Simulation summary

Formula  Symmetry  Case  measured  Method  E_form [eV/atom]
monoclinic BaGa₂TiO₆  No. 12  -  -  DFT (r2SCAN)  -2.7
hexagonal ZnHf₂O₅  No. 194  -  -  DFT (r2SCAN)  -3.0
hexagonal Zr₂Te₃F₂  No. 187  -  -  r2SCAN+rVV10  -1.9
VTe3  Cmcm  -  -  r2SCAN+rVV10  -0.2
tetragonal BaY₂Mg₂C₃  No. 99  -  -  DFT (r2SCAN)  -0.2
Zn2AuSbO6  P21/c  -  -  r2SCAN+rVV10  -1.3
monoclinic lithium iron fluorosulfate  No. 12  -  -  r2SCAN+U  -2.0
tetragonal YBiO  No. 129  -  -  r2SCAN+rVV10  -2.4
tetragonal BeMn₃O₄  No. 121  -  -  r2SCAN+U  -2.2
orthorhombic Ca₇B₂  No. 42  -  -  DFT (r2SCAN)  -0.1
monoclinic SrFe₆Sb  No. 12  -  -  DFT (r2SCAN)  -0.2
tetragonal Ba₂V₅As₅  No. 87  -  -  DFT (r2SCAN)  -0.8
theta-alumina  -  -  Al2O3 (corundum, R-3c): formation enthalpy -1675.7 kJ/mol (single crystal, 298.15 K, combustion calorimetry)  r2SCAN+rVV10  -3.3
triclinic Bi₆Fe₄O₁₅  No. 1  -  -  r2SCAN+U  -1.5
triclinic NiAuO₂(NO₃)  No. 2  -  -  r2SCAN+rVV10  -0.4
chalcopyrite CuAlSe2  I-42d  -  -  r2SCAN+rVV10  -0.7
monoclinic Cu₂RuO₅  No. 10  -  -  hybrid DFT (HSE06)  -0.6
tetragonal CdAlGeAs₃  No. 129  -  -  r2SCAN+rVV10  0.0
Cs8AuTl3In5Ga3  R-3  -  -  r2SCAN+rVV10  -0.3
monoclinic Ru₃S₅F₂  No. 4  -  -  r2SCAN+rVV10  -1.0
triclinic Si₈B₁₂P  No. 2  spin polarisation off  -  DFT (r2SCAN)  -0.1
triclinic (AsF₃)(BF₃)  No. 2  -  -  r2SCAN+rVV10  -2.6
triclinic Li₄CrNbW₂O₁₂  No. 1  -  -  r2SCAN+U  -2.5
trigonal Ge₂Sb₂Po₅  No. 164  -  -  r2SCAN+D4  0.0